Computed values

We ran r²SCAN+rVV10 on the band of the symmetric N-H stretch of NH2 bonded to Si (the higher in wavenumber of 2 such; one mode per cell) at the reacting site after the step N-H* + MoO2Cl2 → N-MoO2Cl* + HCl on Si(100)-2×1 saturated with one NH₂ and one H per dimer (NH₂ groups aligned on one side of the row) (supercell cross-section 1.2 nm²) (remark: not checked against measurements; the product may have lower forms) and found that its IR intensity per cell from the dynamic dipole normal to the surface is 2.4 km/mol.
When the etch step F2(g) → F (on a further Ge and a further Ge) + F (on the site's own Ge), with the surface's Ge-Ge parted (the first reaction of F2 near the Ge-Si back bond of (*Ge)(*Si)GeF2; once the site has reacted with 1 F2) on dimerized Si₀.₅Ge₀.₅(100)-(2×1) with all dimer atoms singly capped by fluorine (at a site with one Ge that starts bonded to F at 1.72, F at 1.78, Si at 2.40 and Ge at 2.43 Å, 1.22 nm² cell) is calculated with r²SCAN+rVV10 (remark: not checked against measurements; one random arrangement of the alloy), the reactant adsorption energy (negative if bound) is -0.15 eV and the energy change on forming the product from the separated reactants is -4.93 eV.
We ran r²SCAN+rVV10 on one Xe atom in standard-density a-SiO₂ network prepared by the bond-switch technique (lowest-energy site in one cell, centered 3.67 Å from the nearest atom of the pristine glass, shortest contact Xe–O 3.69 Å) (remark: not checked against measurements; the glass is a bond-switching model) and found that its solution energy (relative to the free gas, negative if bound) is -0.39 eV and its ΔZPE of dissolution is 0.00 eV.
We ran r²SCAN on HSE06 geometries on a substitutional Se impurity at the O site (Se_O) in monoclinic zirconium(IV) oxide (charge +1, spin 1/2, on the O site with 3 Zr at a mean 2.09 Å, about C1 symmetry, nucleus: Zr with 6 O at 2.03 to 2.25 Å and 1 Se at 2.95 Å, 2.95 Å from the atom with the most spin) (remark: this charge is never the stable one; the isotropic part lacks core polarization; in a test radical the isotropic part was over 25% off the all-electron value) and found that its ⁹¹Zr dipolar hyperfine term T (A∥ = a_iso + 2T) is -2.87 MHz.